C-face 3C-SiC(111) terminated with 2/3 ML CN and 1/3 ML As under −2.3% strain / DFT (PBEsol) (remark: counted from the hydrogen-terminated face) / surface stress increment: -6.07 N/m
Si(111) functionalized with 1/3 ML each of CH$_3$, Cl and SiH$_3$ under −3% strain / LDA (remark: counted from the hydrogen-terminated face) / surface stress increment: -0.238 N/m